Computed values

vapor-phase ligand metathesis of HfHI₃ with SiH₄ giving HfH₂I₂ and SiH₃I by r2SCAN-D4//ωB97X-D3(BJ) (remark: not checked against measurements) -> ΔH of reaction at 298 K 126.4 kJ mol⁻¹
gas-phase ligand exchange Ni(acac)2 + AlH(CH3)2 → NiH(acac) + Al(acac)(CH3)2, acac: acetylacetonate by transition-state theory with Eckart tunneling on PW6B95-D3(BJ)//ωB97X-D3(BJ) (remark: not checked against measurements; in ωB97M-V at 300 °C it's limited by collisions, so only an upper bound; a ground state's spin is unsure; overstated, as the saddle lies below the reactants; a second search found a slower path, over a saddle) -> log10 k at 100 °C (high-pressure limit, k in cm³ molecule⁻¹ s⁻¹) -9.5, log10 k at 200 °C (high-pressure limit, k in cm³ molecule⁻¹ s⁻¹) -9.4, log10 k at 300 °C (high-pressure limit, k in cm³ molecule⁻¹ s⁻¹) -9.4, log10 k at 400 °C (high-pressure limit, k in cm³ molecule⁻¹ s⁻¹) -9.4
reaction AlH3(N(CH3)3)* → AlH3* + N(CH3)3* on Al/Rh-terminated RhAl(110) precovered with 15.8 Rh per nm², surface cell area 1.01 nm² by r2SCAN+rVV10//rev-vdW-DF2 (remark: the same calculation in rev-vdW-DF2 missed its lab check on clean surfaces' barriers; an adsorbed state may be short-lived; it may split as it lands; only an estimate, as no saddle converged) -> activation energy from the adsorbed reactant 1.87 eV
clean rutile TiO₂(110), ordered monolayer of the carboxylic acid C13H10O2 (R-COOH → RCOO* + H*, R = biphenyl-4-yl, H* on a surface anion) by BEEF-vdW on rev-vdW-DF2 geometries (remark: not checked against measurements; sensitive to the slab's thickness; a small difference, which magnifies errors; at one density or more, not every molecule is bonded to the surface; at one density or more, protons moved, so the layer isn't quite the equation's product) -> energy change per molecule added on taking the packing density from 3.49 to 5.23 per nm² (negative if energy is released) -0.7 eV
Si(111) with an overlayer of Si₃N₄, N atom (bonded to 1 H at 1.02 Å and 2 Si at 1.67 to 1.83 Å; 2.8 Å from the defect's centre; 1.1 Å into the amorphous Si3N4 from the interface) at an N vacancy (charge +1; 2.2 Å into the amorphous Si3N4 from the interface) in a stack by PBEsol ΔSCF on HSE06 geometries (remark: atoms' shifts narrowly missed their lab check; one small model of the interface) -> N 1s core-level shift with respect to the mean binding energy in the interior of a-Si₃N₄ without the defect 1.40 eV, initial-state component of the N 1s binding-energy shift, referenced to the average peak position inside the pristine a-Si₃N₄ 1.69 eV, final-state term in ΔEB(N 1s), taking the interior mean of the defect-free amorphous Si₃N₄ as zero -0.29 eV
interstitial B at the metastable form of the coincidence interface of Al-terminated θ-CuAl2(001) with N-terminated WC-type TaN(0001), one solute atom per 1.08 nm², matched at 3:15 surface cells, rotated by 15°, TaN strained by 0.1% and -3.7% by RPBE (remark: not checked against measurements; an idealized interface, with no sites tried inside the TaN; the clean interface may be only metastable; a lower structure may exist) -> lowest segregation energy relative to an interstitial site in bulk CuAl₂ (negative = favored) -0.48 eV
hydrogenated amorphous SiC with 42 atomic percent hydrogen (simulated as Si₄₀C₄₄H₆₀), reaction Si-C + HBr → Si-Br + H-C of one molecule with one Si-C bond, site-averaged over 3 representative bonds by PBE0-D3(BJ) on r2SCAN+rVV10 geometries (remark: barely checked against measurements; the glass is a bond-switching model; probably about 0.2 eV too low, to judge by coupled cluster on molecules; many such bonds gave no path; at some sites a higher saddle may lie on the way) -> relative TS energy ΔETS (w.r.t. the gas-phase reactant and guest-free glass) 2.33 eV, barrier to reaction from the molecule's energetically most favourable state beside the bond 1.06 eV
silicon, substitutional In dopant complexed with an interstitial Ni atom (In_Si–Niᵢ), M_tot = 0 μ_B at q = +1, M_tot = 1 μ_B at q = 0 by DFT (r2SCAN) (remark: such values missed their lab check) -> reorganisation energy λ for q = +1, starting at the q = 0 equilibrium geometry 0.05 eV, SHR in charge state +1, from the geometry of charge state 0 2.0, effective harmonic phonon energy of the q = +1 potential energy curve in the +1/0 configuration coordinate diagram 23 meV, reorganisation energy λ for q = 0, starting at the q = +1 equilibrium geometry 0.05 eV, SHR in charge state 0, from the geometry of charge state +1 2.1, effective harmonic phonon energy of the q = 0 potential energy curve in the +1/0 configuration coordinate diagram 25 meV
InGaZnO4 (space group P2/m), interstitial F, Ga and Zn ordered in rows, charge +2, spin 3/2, about Cs symmetry, nucleus: In with 6 O at 2.14 to 2.25 Å, 7.38 Å from the atom with the most spin, mean of 2 alike by r2SCAN on HSE06 geometries -> atomic spin population (Voronoi partitioning) -0.001 electrons
amorphous oxide with a metal composition of In:Ga:Zn = 1:4:1, Ga atom (bonded to 4 O at 1.83 to 1.90 Å), defect-free, melt-quenched sample 8 by HSE06 on r2SCAN geometries (remark: such values missed their lab check; a learned potential made the glass) -> ⁷¹Ga C_Q 12.3 MHz
monoclinic zirconium dioxide (space group P2₁/c, no. 14), La-for-Zr substitution complexed with a Ti-for-Zr substitution (La_Zr–Ti_Zr), charge -2, spin 1/2, about C1 symmetry, nucleus: Zr with 7 O at 2.06 to 2.23 Å, 3.27 Å from the atom with the most spin by DD-PBE0 on HSE06 geometries (remark: hardly checked against measurements for such a metal; the isotropic part is numerically unsure by about 3 MHz; the isotropic part lacks core polarization) -> isotropic component of the ⁹¹Zr hyperfine tensor -2.99 MHz
gallium(III) phosphide, Te-for-P substitution (Te_P) by r2SCAN with HSE06 band edges + a hydrogenic model with r2SCAN's band mass (remark: this method missed its lab check) -> (+/0) thermodynamic transition level above the valence band edge 2.23 eV, (+/0) thermodynamic transition level below the conduction band edge 0.03 eV [experimental value: GaP (F-43m): defect level below the conduction band = 92.6 meV (for Te, donor); GaP (zincblende, F-43m): defect level below the conduction band = 0.0895 eV (for Te, donor, P site)]
second saddle point on the aqueous HF pathway breaking the Ta-N bond of TaO(OH)₂-NHTaO(OH)₂, a cluster model of a surface-oxidised nitride of Ta, 3 further explicit waters, etchant at 1 mol/L, a path on which the metal first binds the new group; at this point: Ta-N breaks and H transfer by ωB97M-V/SMD//B3LYP-D4 -> bond order (Wiberg) of the Ta–N linkage to the departing fragment 0.05, net atomic charge of the tantalum centre from intrinsic atomic orbitals 1.96 e, IAO charge on the leaving N -0.88 e
gas-phase ion-pair formation e⁻ + S(OH)(OtBu) → S(OH)⁻ + OtBu⁺ (rearranged) + e⁻ by B2GP-PLYP-D3(BJ)//ωB97X-D3(BJ) (remark: not checked against measurements) -> minimum energy thermochemically required for the reaction at 0 K 7.08 eV
monoclinic HfO2 (space group P21/c), Ti on Hf's site next to interstitial H, net spin 0 μB at charge +1 and 1 μB at charge 0, in a metastable form at charge +1 by DD-r2SCAN (remark: the host also self-traps holes; such values missed their lab check) -> emission FWHM at 0 K for hole capture in charge state 0 0.56 eV
(0001) face of beta-Si₃N₄ carrying 6.0 NH₂ sites and 6.0 NH sites per nm², band of the antisymmetric N-C stretch of CH3 bonded to N (one mode per cell) at the reacting site after the step N-H* + SiMe2(NMe2)2 → N-SiMe2(NMe2)* + HNMe2, cell area 1.5 nm² by rev-vdW-DF2 (remark: the product may have lower forms) -> mean bond distance of the stretching bonds 1.457 Å